Computed values

Q: What does rVV10 give for the point defect Va_Nb^{×} (site 2 of 2) in Nb2S8VW (Pmm2) (24-site supercell, all Δμ = 0 relative to the elemental phases) (remark: doubtful: the cell, or its vacuum, may be too small for this result)?
A: The formation enthalpy is 4.60 eV.

Task: estimate the EAM (force field) result for Mo3Ta2 (R-3m).
Answer: elastic stiffness c44 93.62 GPa, Poisson's ratio from the Hill-averaged bulk and shear moduli 0.314, longitudinal sound velocity vl (polycrystalline) 5.260 km s⁻¹, transverse acoustic velocity vT in polycrystalline form 2.739 km s⁻¹ and θD from elastic constants 358.4 K